Calculated properties

When the reaction Ru(C2H5)Cp(CO)2* + O* → Ru(C2H4)Cp(CO)2* + OH* on Ru(0001) precovered with 5.0 O per nm² (1.59 nm² of surface per periodic cell) is calculated with r2SCAN+rVV10//rev-vdW-DF2 (remark: the same calculation in rev-vdW-DF2 missed its lab check on clean surfaces' barriers; the clean surface's cell may differ in width), the transition-state destabilisation relative to the clean surface, both energies referenced to the gas (positive = less stable) is 1.16 eV.

We ran RPBE//rev-vdW-DF2 on the reaction N2H4* → NH2NH* + H* on Mo(110) precovered with 2.3 (Cp) per nm² (1.75 nm² cell) (remark: the barrier may be too high, as the path starts above the reactants' lowest state; the clean surface's cell may differ in width) and found that its transition-state destabilisation relative to the clean surface, both energies referenced to the gas (positive = less stable) is 0.79 eV.